Simulation summary

| crystal | system | theory | remark | result |
|---|---|---|---|---|
| adsorbed SiH3Cl on a fluorinated monoclinic HfO2 (-111) surface carrying 18.3 F atoms per nm² | adsorbed without dissociation, 0.76/nm² | r²SCAN+rVV10 | the surface is metastable, as it has a lower form | shortest bond from adsorbate Cl to surface Hf 3.31 Å; largest change in Si-Cl bond length on adsorption 0.033 Å; largest change in Si-H bond length on adsorption -0.004 Å |
| α-AlF3(01-12) carrying one AlF3 adspecies | reaction AlBr3* → AlBr3(g) at the added Al atom (originally bonded to 5 F), surface unit cell of 1.92 nm² | rev-vdW-DF2//r²SCAN+rVV10 | not checked against measurements; a state may be metastable | desorption energy of the etch product 2.31 eV |